{"compound": "RuF5* → RuF4* + F* on Ru(0001) precovered with 7.9 NH/nm²", "system": "1.02 nm² cell", "method": "harmonic transition-state theory on r2SCAN+rVV10//rev-vdW-DF2", "remark": "the same calculation in rev-vdW-DF2 missed its lab check on clean surfaces' barriers; the layer rearranges into a higher form than its reference, and a lower one may exist; may be too fast, as any rise to the separated fragments isn't counted", "log10 k_fwd (s⁻¹) at 200 °C": 6.9, "log10 k_fwd (s⁻¹) at 300 °C": 8.1, "log10 k_fwd (s⁻¹) at 400 °C": 9.0, "log10 of the reactive sticking coefficient at 300 °C, neglecting site blocking by the layer": 0.0}
{"compound": "reaction Ir(hfac)(CO)2* → Ir(CO)2* + hfac* on Ir(111) precovered with 4.3 C2H5 per nm²", "system": "1.61 nm² cell, hfac: hexafluoroacetylacetonate", "method": "harmonic transition-state theory on optB88-vdW//rev-vdW-DF2", "remark": "the same calculation in rev-vdW-DF2 missed its lab check on clean surfaces' barriers; the barrier may be too high, as the path starts above the reactants' lowest state; may be too fast, as any rise to the separated fragments isn't counted", "log10 k_fwd (s⁻¹) at 200 °C": -9.9, "log10 k_fwd (s⁻¹) at 300 °C": -6.0, "log10 k_fwd (s⁻¹) at 400 °C": -3.3}